* orthorhombic SnGaLu (space group Imma): PBE+D3(BJ) density of states within about 0.2 eV of the Fermi energy 0.489 states/eV per atom